* GaPt₆Fe₅ [Immm]: DFT (r2SCAN) net magnetization 1.51 Bohr magnetons per atom
* VMg₂O₄Cl [Pbcm]: DFT (r2SCAN) net magnetization 0.00 Bohr magnetons per atom
* WAl3 [I4/mmm]: DFT (r2SCAN) net magnetization 0.00 Bohr magnetons per atom
* Lu₂PbO₂ [I4/mmm]: DFT (r2SCAN) net magnetization 0.00 Bohr magnetons per atom
* ScNiBa₂PO₃ [P4/nmm]: DFT (PBEsol) net magnetization 0.00 Bohr magnetons per atom
* HgP [R-3m]: rev-vdW-DF2 net magnetization 0.00 Bohr magnetons per atom
* Gd2W4O15 [P-1]: DFT (r2SCAN) (remark: the magnetic order is undecided) net magnetization 0.00 Bohr magnetons per atom
* ordered CuIn₀.₅Al₀.₅Se₀.₅S₁.₅ [P1]: hybrid DFT (HSE06) net magnetization 0.00 Bohr magnetons per atom
* MgHgSi2As4 [I-4]: r2SCANh net magnetization 0.00 Bohr magnetons per atom
* Fe₄Ge [I4/m]: DFT (r2SCAN) net magnetization 2.06 Bohr magnetons per atom
* Sr7W4O19 [C2/m]: DFT (r2SCAN) net magnetization 0.00 Bohr magnetons per atom
* ordered InSb₀.₅P₀.₅ [P4̄m2]: HSE06+D3 net magnetization 0.00 Bohr magnetons per atom